* Pd2NdSi2 (I4/mmm): r²SCAN rms displacement along one axis at 0 K (Nd) 0.034 Å, rms displacement along one axis at 0 K (Pd) 0.038 Å, rms displacement along one axis at 0 K (Si) 0.049 Å
* Pr2O2Te (I4/mmm), at 600 K: r²SCAN median speed (heat carriers along the worst direction) 1.8 km/s, median lifetime (heat carriers along the worst direction) 6.8 ps